Calculated properties

| crystal | symmetry | system | functional | remark | result |
|---|---|---|---|---|---|
| Y2InGe | Amm2 | on the lattice of La2InGe | DFT-HSE06 | - | calculated energy gap 0.00 eV |
| HfPb | Cmcm | - | DFT-r2SCAN | without LO-TO splitting | highest-frequency Γ mode without LO–TO splitting 149 cm⁻¹ |
| Ba2CuAuO4 | P4/mmm | - | PBEsol+D3(BJ) | - | magnetization M 0.00 μB per atom |
| InAl2AsP2 | P3m1 | - | DFT-HSE06 | - | polycrystalline transverse sound velocity 3.394 km/s; Debye temperature (elastic) 395.6 K |
| VW | Pm-3m | - | PBEsol+SOC | - | density of states within about 0.4 eV of the Fermi energy 0.893 states/eV per atom |
| YLuV2Se8 | I-4 | +1.5% biaxial strain in the (001) plane, other dimensions held | DFT-r2SCAN | without LO-TO splitting | highest-frequency Γ mode without LO–TO splitting 336 cm⁻¹ |
| Cu2MgSiO4 | C2/m | - | DFT-HSE06 | without LO-TO splitting | highest-frequency Γ mode without LO–TO splitting 796 cm⁻¹ |
| ScAl3GeO8 | Cm | - | DFT (LDA) | doubtful | orientationally averaged effective hole mass (harmonic average) 5.819 m0 |
| MgLi2SnSe4 | I-4 | - | PBEsol+D3(BJ) | - | E_f -0.90 eV atom⁻¹ |
| LiScAuAl | F-43m | - | DFT-PBEsol | - | incompressibility 99 GPa |
| CdHg4STe4 | Imm2 | - | DFT-r2SCAN | - | average κ_L at 300 K 0.456 W/m-K; κ_l,avg (300 K, no isotope scattering) 0.457 W/m-K |
| CeAgO | P4/nmm | - | DFT-PBEsol | - | magnetization M 0.26 μB per atom |
| InNbO4 | Cmmm | - | DFT-r2SCAN | - | calculated min. direct gap 2.531 eV |
| TiNiAl | P6_3/mmc | - | DFT-r2SCAN | - | E_f -0.52 eV atom⁻¹ |
| MoTi5N6 | P4/mmm | - | DFT-PBEsol | - | lowest zone-centre optic mode frequency (negative when imaginary) 86.58 cm⁻¹ |
| As2O2Se | I4/mmm | - | DFT-HSE06 | doubtful: it includes the strain energy of another functional's geometry | E_f -0.36 eV atom⁻¹ |